Calculated properties

BEEF-vdW gives MoO4Sn (I41md, #109) a R(589 nm) of 15.20 %, a n at 589 nm of 2.271, an extinction coefficient at 589 nm of 0.114, a n at 193 nm of 2.259 and an extinction coefficient at 193 nm of 1.103. MACE-MPA-0 (machine-learned potential) predicts that CoIrNi2Si6V2 (Pc, #7) (2 + 2 superlattice) has a G_VRH of 51.10 GPa, a Young's modulus E in the Hill approximation of 137.9 GPa, a Poisson's ratio νH in the Hill approximation of 0.349, a longitudinal wave velocity of the polycrystalline aggregate of 5.936 km/s, a transverse acoustic velocity vT in polycrystalline form of 2.857 km/s and a θD from the mean sound velocity of 395.6 K. MACE-MPA-0 (machine-learned potential) predicts that MnFeNi4Si2 (P4/mmm) has an elastic tensor component C44 of 94.63 GPa, a largest normal-mode wavenumber at the simulation cell's Brillouin-zone center of 317.8 1/cm, a Poisson's ratio νH in the Hill approximation of 0.332, a longitudinal wave velocity of the polycrystalline aggregate of 6.086 km/s, a transverse acoustic velocity vT in polycrystalline form of 3.049 km/s and a θD from the mean sound velocity of 455.1 K. DFT (r2SCAN) predicts that C2GaInV4 (P-6m2, #187) (3 + 3 superlattice) has a cell volume per atom of 12.5 Å^3/atom.